| crystal | space group | system | functional | remark | result |
|---|---|---|---|---|---|
| BaSr₂Ca₃ | P4/mmm, No. 123 | Y replacing Sr, 1 in 8 | rev-vdW-DF2 | - | near-Fermi-level density of states (DOS, window half-width ≈ 0.4 eV) 1.491 states/eV per atom |
| PdAu₈Zn₆ | R3̄, No. 148 | (0001) facet, 10.6 Å film | SOGGA | doubtful: it includes the strain energy of another functional's geometry | specific surface energy 0.92 J m-2 |
| Sr2Bi2O5 | P21/c | Zn substituting for Bi, 1 in 8 | DFT (PBEsol) | - | ΔE_sub 1.41 eV |
| Nb₂Ru₂Au | P4/mbm, No. 127 | Cu replacing Au, 1 in 6 | DFT (PBEsol) | - | ΔE_sub 0.89 eV |
| Ti2Ir2Au | P4/mbm | neutral Ir interstitial, 30-atom cell | hybrid DFT (HSE06) | - | near-Fermi-level density of states (DOS, window half-width ≈ 0.4 eV) 0.384 states/eV per atom |
| BiAs3 | R-3m | (0001) surface, 7.3 Å film | DFT (PBEsol) | doubtful | near-Fermi-level density of states (DOS, window half-width ≈ 0.2 eV) 0.200 states/eV per atom |
| LaGaAl | P6₃/mmc, No. 194 | In replacing Al, 1 in 8 | BEEF-vdW | - | near-Fermi-level density of states (DOS, window half-width ≈ 0.4 eV) 0.647 states/eV per atom |
| Lu₂Si₂O₇ | P2₁/c, No. 14 | - | SevenNet-l3i5 (machine-learned potential) | without LO-TO splitting | highest-frequency Γ mode without LO–TO splitting 1108 cm⁻¹ |